According to DFT-r2SCAN, a C-on-O substitution neighboring a Sr-on-Hf substitution in HfZrO4 [Pc] (polar orthorhombic phase, Hf and Zr in alternate (001) planes, charge -2, on the O site with 2 Hf at 2.12 to 2.24 Å and 2 Zr at 2.15 to 2.26 Å) (remark: such values missed their lab check) has an initial-state O 1s ΔBE referenced to the defect-free host (1 atom, distance to defect center 2.4 Å, algebraic minimum over 2 nonequivalent sites at that distance) of -0.68 eV, an initial-state O 1s core-level binding energy shift relative to the pristine crystal for an atom 2.4 Å from the defect center (higher value of 2 inequivalent site types at that distance) of -0.45 eV, an initial-state O 1s core-level shift ΔE_B with respect to the perfect crystal for the atom at 2.7 Å from the defect centre of -0.64 eV, an initial-state O 1s ΔBE referenced to the defect-free host (1 atom, distance to defect center 2.8 Å, algebraic minimum over 2 nonequivalent sites at that distance) of -0.11 eV, an initial-state O 1s core-level binding energy shift relative to the pristine crystal for an atom 2.8 Å from the defect center (higher value of 2 inequivalent site types at that distance) of 1.26 eV and an initial-state O 1s core-level shift ΔE_B with respect to the perfect crystal for the atom at 3.0 Å from the defect centre of -0.72 eV.
At the DFT-r2SCAN level, a Sn-on-Hf substitution neighboring a W-on-Hf substitution in monoclinic HfO2 [P21/c] (charge +2) (remark: such values missed their lab check) shows an initial-state O 1s core-level shift ΔE_B with respect to the perfect crystal for the atom at 1.1 Å from the defect centre of 1.24 eV, an initial-state O 1s core-level shift ΔE_B with respect to the perfect crystal for the atom at 1.5 Å from the defect centre of 1.00 eV, an initial-state O 1s core-level shift ΔE_B with respect to the perfect crystal for the atom at 2.4 Å from the defect centre of 1.72 eV, an initial-state O 1s core-level shift ΔE_B with respect to the perfect crystal for the atom at 2.5 Å from the defect centre of 0.70 eV, an O 1s ΔBE (initial state, defective minus perfect crystal, 2-atom average at 2.8 Å from the defect center) of 0.50 eV and an initial-state O 1s ΔBE referenced to the defect-free host (1 atom, distance to defect center 3.0 Å, algebraic minimum over 2 nonequivalent sites at that distance) of 0.50 eV.
At the DFT-r2SCAN level, a La-on-Zr substitution neighboring an interstitial F atom in monoclinic ZrO2 (charge -2) (remark: such values missed their lab check) shows an initial-state O 1s core-level shift ΔE_B with respect to the perfect crystal for the atom at 2.0 Å from the defect centre of -0.90 eV, an initial-state O 1s core-level shift ΔE_B with respect to the perfect crystal for the atom at 2.1 Å from the defect centre of -0.72 eV, an initial-state O 1s ΔBE referenced to the defect-free host (1 atom, distance to defect center 2.7 Å, algebraic minimum over 2 nonequivalent sites at that distance) of -0.53 eV, an initial-state O 1s core-level binding energy shift relative to the pristine crystal for an atom 2.7 Å from the defect center (higher value of 2 inequivalent site types at that distance) of -0.44 eV, an initial-state O 1s core-level shift ΔE_B with respect to the perfect crystal for the atom at 2.9 Å from the defect centre of -0.41 eV and an initial-state O 1s ΔBE referenced to the defect-free host (1 atom, distance to defect center 3.0 Å, algebraic minimum over 2 nonequivalent sites at that distance) of -0.37 eV.